PBE+D3(BJ) predicts that the (110) zincblende mercury selenide surface in F-43m (film thickness 15.5 Å) has an ionization energy of 5.2 eV. When HgSe (F-43m) is measured, the ionisation energy is 5.8 eV (photoelectric threshold).
PBE0@PBE predicts that the (100) CaSrO4 surface in I422 (film thickness 7.3 Å) has an ionization energy of 5.3 eV.
vdW-DF-cx gives a 2D sheet of BiSbSe2Te in C2/m (2 ML) an ionization energy of 5.4 eV.
PBE predicts that the (11-20) Al3As2Sb surface in P3m1 (film thickness 8.3 Å) has an ionization energy of 5.0 eV.
HSE06@PBE gives a 2D sheet of lithium hydroxide in P4/nmm (5 ML) an ionization energy of 6.3 eV.
PBEsol gives the (110) thortveitite-type magnesium pyroarsenate surface in C2/m (film thickness 10.2 Å) (remark: doubtful: the cells may differ in a second way, such as a distortion that only some of them made, so their differences needn't come from the stated change) an ionization energy of 7.7 eV.
PBE predicts that the (11-20) SnSi5 surface in P3m1 (6.0 Å slab, dangling bonds saturated with H) has an ionization energy of 4.9 eV.
LDA predicts that a 2D sheet of Sb2Se2Te (at an in-plane biaxial strain of -1.6%) (remark: doubtful) has an ionization energy of 5.4 eV.
LDA predicts that a 2D sheet of Ge3H (H → F in the outermost H layer) has an ionization energy of 7.2 eV.
LDA gives the (010) Sc4InN5 surface in Immm (film thickness 4.5 Å) an ionization energy of 4.3 eV.
HSE06@PBE gives a 2D sheet of W2MoS5Se (remark: doubtful) an ionization energy of 6.0 eV.
PBE gives the (11-20) NaSbSSe surface in R3m (film thickness 8.1 Å) an ionization energy of 4.5 eV.